Simulation summary

With SCAN, we obtain for TaV2N3 [P63mc] (remark: doubtful: it includes the strain energy of another functional's geometry) a formation energy of -0.94 eV per atom.